DFT results

When perovskite MoO3Sr (Pm-3m) is calculated with r²SCAN, the mean absorption cross section per unit volume of a small sphere in water at wavelengths from 700 to 1350 nm is 10.3 μm² per μm³ and the mean absorption cross section per unit volume of a small sphere in water at wavelengths from 400 to 700 nm is 37.3 μm² per μm³.
When Mg4Se5Zn (Cmc2_1) (temperature: 300, mass of: Zn, mass: 24.3) is calculated with Boltzmann equation in r²SCAN+rVV10, with Zn's mass set to 24.3, the average lattice thermal conductivity at 300 K (BTE, r2SCAN) with the atomic mass of one element changed is 13.96 W m-1 K-1, the largest principal value of the r2SCAN BTE lattice thermal conductivity tensor at 300 K with the mass of one element artificially altered is 16.16 W m-1 K-1, the lowest directional κL at 300 K (r2SCAN, phonon BTE, mass of one element altered) is 11.97 W m-1 K-1, the lattice thermal conductivity anisotropy κ_max/κ_min at 300 K with one element's mass changed (BTE, r2SCAN) is 1.35, the κ_lat (avg., isotopically pure, 300 K, r2SCAN-BTE, mass of one element modified) is 14.82 W m-1 K-1 and the mean phonon Γ/ω at 300 K (r2SCAN BTE, atomic mass of one species altered) is 0.76 %.
When N2O11Zr7 (P1) is calculated with HSE06, the magnetic moment is 0.0 μ_B/atom.
We ran r²SCAN on SbScTi (P4/nmm) and found that its rigidity modulus is 48 GPa and its elastic modulus (E) is 123 GPa.
When SrSn3Se4 (Pm) is calculated with optB86b-vdW, the atomic volume is 28 Å^3/atom.
When Ga7PdPr2 (112) (P-4m2) is calculated with PBEsol, the WF is 4.0 eV.
We ran r²SCAN, harmonic on GeTeZr2 (P6_3/mmc) and found that its min. optical phonon freq. at Γ (DFT-r2SCAN, neg. if imag.) is 83 cm^-1, its r2SCAN maximum zone-center phonon frequency without the nonanalytic correction is 259 cm^-1, its r2SCAN minimum phonon frequency ω_min over cell-doubling modes (< 0 if imaginary) is 45 cm^-1, its frequency of the most unstable phonon mode from r2SCAN (negative, or 0 if all modes are stable) is 0 cm^-1, its ω_max (r2SCAN) is 259 cm^-1 and its centre of gravity of the r²SCAN vibrational density of states is 161 cm^-1.
We ran r²SCAN+rVV10 on CdI2-type Te2Zr and found that its ωp,mid/ωp,max (principal values) is 1, its integrated solar absorptance A_sol of an optically flat surface is 57 %, its light transmittance τv of a layer of thickness 200 nm under daylight illumination is 0.00 %, its localised surface plasmon Q factor (−ε1/ε2) for 555 nm light is 0.00, its spectral reflectance at 555 nm is 36 % and its polarization-dependent reflectance difference (555 nm) is 12 points.